- In3PAsSb in P3m1, #156: PBEsol V/N 29.3 Å³/atom
- K3Ag3P2 in R-3m: PBEsol V/N 25.6 Å³/atom
- Hg4MgSTe4 in Imm2, #44, uniaxial strain ∥ [001]: -2%: r2SCAN ΔE vs. the undeformed cell 0.828 meV per atom, uniaxial normal stress (compression negative) -0.392 GPa
- InCd2N in R-3m, #166: SevenNet-l3i5 (machine-learned potential) lowest zone-centre optic mode frequency (negative when imaginary) 41.22 cm-1
- ordered InP0.4As0.6 in C2, #5: GFN1-xTB (tight binding) (remark: without LO-TO splitting) highest optical phonon frequency at Γ 335 cm-1
- Cu2GeS3 in Imm2, #44, uniaxial strain ∥ [001]: -1.2%: PBEsol electronic density of states near the Fermi level (within about 0.2 eV) 0.102 states/eV per atom, ΔE vs. the undeformed cell 0.455 meV per atom, uniaxial normal stress (compression negative) -0.664 GPa
- Zn3AuCd2 in R-3m, #166: MACE-MPA-0 (machine-learned potential) bulk modulus B 73 GPa
- InPtHfLi in F-43m, #216: MACE-MPA-0 (machine-learned potential) bulk modulus B 141 GPa
- Zn2AuY3 in P4/mmm, #123: r2SCAN+SOC V/N 22.7 Å³/atom
- antiperovskite Mn4N in Pm-3m, #221, uniaxial strain ∥ [001]: +0.5%: r2SCAN+SOC net magnetic moment μ 2.82 μB/atom [experimental value: unstrained Mn4N (Pm-3m): saturation moment per atom 0.192 μB (0 K)]
- Cu2PtNi5Co4 in I4/mmm, #139: HSE06 V/N 12.0 Å³/atom
- CuNiLaCa in Amm2, #38, -4.5% [001] uniaxial strain, lateral dimensions fixed: r2SCAN electronic density of states near the Fermi level (within about 0.2 eV) 0.704 states/eV per atom, average band velocity magnitude at EF 3.659 10⁵ m/s, ΔE vs. the undeformed cell 9.253 meV per atom, uniaxial normal stress (compression negative) -3.096 GPa